PBE gives V2CO (R-3m, no. 166) a volume of 9 Å³ per atom.
LDA gives Li2BiGaO4 (P-3m1) an energy of formation of -1.7 eV per atom.
PBEsol gives YLuO3 (R3c, no. 161) (-1.5% strain applied along the [11-20] axis) a volume of 14 Å³ per atom.
PBE+U predicts that Mn2TlIn3O8 (R3m) has a lattice constant a of 6.561 Å and a lattice constant c of 15.76 Å.